formula & symmetry & case & functional & remark & result \\
\hline
thallium gallium telluride & #140 & - & DFT (PBEsol) & - & theoretical gap between filled and empty levels 0.118 eV \\
CsCl-type ruthenium aluminide & - & (1 1 0) face, 12.6 Å slab & DFT (PBEsol) & - & work function 4.80 eV \\
KTl2Bi & Fm-3m & (110) surface, 11.5 Å film & PBE+D3 & doubtful: it includes the strain energy of another functional's geometry & surface energy 0.38 J/m² \\
Os$_2$P$_2$NCl & #7 & (0 1 0) face, 16.8 Å slab & DFT-LDA & - & mean distance to the nearest neighbour 2.062 Å; distance between the film's outermost nuclei 17.46 Å; shortest distance between two atoms 1.699 Å \\